DFT results

Formula & Symmetry & Case & Method & V/N [A^3/atom] \\
\hline
NaBa$_{4}$Bi$_{3}$O & I4/mcm, No. 140 & +1% uniaxial strain parallel to [001] & MACE-MPA-0 (machine-learned potential) & 37.1 \\